DFT results

| Crystal | Symmetry | Case | Theory | Remark | Result |
|---|---|---|---|---|---|
| Ca3PN | Pm-3m | - | HSE06 | - | electronic permittivity 6.93; refractive index 2.63; birefringence 0.000; reflectance below the gap 0.202; electronic polarisability 16.5 Å³ per formula unit |
| SrAu2Al2 | P4/nmm | - | r2SCAN | - | phonon energy below which half of the resistivity at 77 K lies 6.5 meV |
| MnZrSe3 | P21/m | at 600 K | r2SCAN+rVV10 | - | median speed (heat carriers along the worst direction) 1.4 km/s; median lifetime (heat carriers along the worst direction) 5.8 ps |
| Ca2Hf7O16 | R-3 | at 600 K | r2SCAN | - | median free path (heat carriers) 17 nm; median speed (heat carriers) 3.2 km/s; median lifetime (heat carriers) 4.4 ps |
| NaErS2 | R-3m | at 600 K | r2SCAN | - | lattice thermal conductivity within one 100 nm grain (a) 2.2 W/(m K); lattice thermal conductivity within one 100 nm grain (b) 2.2 W/(m K); lattice thermal conductivity within one 100 nm grain (c) 0.69 W/(m K) |
| Ru2B3 | P63/mmc | at 600 K | r2SCAN | metallic, and in good metals electrons carry most of the heat; by r2SCAN, their part is 140 W/(m K) at 300 K; the lattice part leaves out scattering by electrons, so may be too high | lattice thermal conductivity (a) 41 W/(m K); lattice thermal conductivity (b) 41 W/(m K); lattice thermal conductivity (c) 39 W/(m K) |
| melilite-type Ba2MnSi2O7 | - | - | r2SCAN+U | - | rms displacement at 298 K (O, c) 0.093 Å; rms displacement at 298 K (O, perpendicular to c) 0.103 Å |
| LaAlMoO6 | P312 | - | HSE06 | - | electronic permittivity 4.20; refractive index 2.05; birefringence 0.063; reflectance below the gap 0.119; electronic polarisability 14.1 Å³ per formula unit |
| Ca5Mo2N7 | P-1 | - | r2SCAN+SOC | The undoped crystal's own electrons and holes change the coefficient by 10 μV/K or more up to 10¹⁸ per cm³ at 900 K, and the second set's often at heavier doping and lower temperature too. Those values hang on the gap, and on giving electrons and holes the same relaxation time. r2SCAN usually makes a gap too narrow. HSE06 gives these bands a gap of 2.20 eV; The holes are so heavy that they may hop rather than move in bands, which the calculation assumes | undoped Seebeck coefficient (best conducting, 900 K) -146 μV/K; undoped Seebeck coefficient (second, 900 K) -613 μV/K; undoped Seebeck coefficient (third, 900 K) -511 μV/K |
| AgMgGaTe3 | Cm | - | HSE06+SOC | - | undoped conductivity over relaxation time (best conducting, 600 K) 0.00076 ×10¹⁸ per Ω m s; undoped conductivity over relaxation time (best conducting, 900 K) 0.039 ×10¹⁸ per Ω m s; undoped conductivity over relaxation time (second, 600 K) 0.00024 ×10¹⁸ per Ω m s; undoped conductivity over relaxation time (second, 900 K) 0.010 ×10¹⁸ per Ω m s; undoped conductivity over relaxation time (third, 600 K) 0.00014 ×10¹⁸ per Ω m s; undoped conductivity over relaxation time (third, 900 K) 0.0058 ×10¹⁸ per Ω m s |
| MgCdTeSe | Cc | - | r2SCAN | - | refractive indices for light polarised (at θ = 70° from z and φ = 180° from x) 2.373; refractive indices for light polarised (along b) 2.376; refractive indices for light polarised (at θ = 20° from z and φ = 0° from x) 2.382 |
| NiInCr4S8 | F-43m | at 600 K | r2SCAN | - | frequency below which heat is carried in 100 nm grains (50%) 69 cm-1; frequency below which heat is carried in 100 nm grains (90%) 183 cm-1 |